Computed values

| formula | case | theory | remark | log10 of the uptake rate on TiN(100) over that on Si3N4 (250 °C) | log10 of the uptake rate on TiN(100) over that on Si3N4 (400 °C) | log10 of the uptake rate on TiN(100) over that on Si3N4 (550 °C) |
|---|---|---|---|---|---|---|
| bare TiN(100) versus amorphous Si3N4 with 4.3 NH2 and 4.3 NH per nm² | initial uptake of Si2Cl6 with no inhibitor, precursor at 10 Pa | transition-state theory on r2SCAN+rVV10 (no better than guessing on published processes) | this method missed its lab check on sticking probabilities; first steps on ideal surfaces, not a film's selectivity; one patch of a glass that a learned potential made; the slab has a lower form; this approach missed its lab check on selectivity; uptake on TiN(100) may be too high | 1.7 | 2.7 | 3.4 |